DFT results

When the (101) surface of Zr5Ge4 (space group P41212) is calculated with r²SCAN, the surface energy per unit area is 1.66 J/m^2.
We ran r²SCAN on the (021) surface of TaGa2 (space group Cmcm) and found that its surface energy per unit area is 1.82 J/m^2.
When the (010) surface of HfSnO4 (space group P2/c) is calculated with r²SCAN, the surface energy per unit area is 1.47 J/m^2.
When the (11-21) surface of Lu3NiRhIn4 (space group P-6) (no spin) is calculated with r2SCAN+rVV10, the surface energy per unit area is 1.46 J/m^2.
We ran r²SCAN on the (116) surface of CuGa2AsTe2 (space group I-4m2) and found that its surface energy per unit area is 0.45 J/m^2.
When the (100) surface of CaTe (space group Pm-3m) is calculated with r²SCAN, the surface energy per unit area is 0.14 J/m^2.
We ran r²SCAN on the (010) surface of NaSi2N3 (space group Cmc21) and found that its surface energy per unit area is 1.86 J/m^2.
We ran r²SCAN on the (101) surface of Li2TiTeO6 (space group Pnn2) and found that its surface energy per unit area is 0.91 J/m^2.
We ran r²SCAN on the (111) surface of Fe3AlSi2 (space group P4/mmm) (no spin) and found that its surface energy per unit area is 2.80 J/m^2.
We ran r2SCAN+rVV10 on the (11-3) surface of Sr14Nb6O29 (space group P1) and found that its surface energy per unit area is 1.03 J/m^2.
When the (100) surface of Sc6CP2 (space group P21/c) is calculated with GGA-PBEsol, the surface energy per unit area is 1.33 J/m^2.
When the (10-11) surface of ZrTe (space group P-6m2) is calculated with r²SCAN, the surface energy per unit area is 1.10 J/m^2.